Computed values

Rh_1 on Os(0001) was studied in r²SCAN+rVV10, where its shortest adatom–Os bond length at the global-minimum site equals 2.46 Å, its height above the topmost atom of the clean surface at the most stable adsorption site equals 1.81 Å, its Bader charge at the most stable site equals -0.15 e, its absolute Hirshfeld spin moment of the adatom at its most stable site equals 0.00 Bohr magnetons and its relative energy of the hcp site with respect to the fcc site equals -0.469 eV.